First-principles data

BaTiO3 perovskite with 2 Ba→K and 2 Ti→Nb substitutions per 8 formula units, single SQS, relaxed to zero stress | HSE06 on r2SCAN+rVV10 geometries (remark: not checked against measurements) | energy relative to 0.75 perovskite BaTiO3 + 0.25 perovskite KNbO3: 35.6 meV per formula unit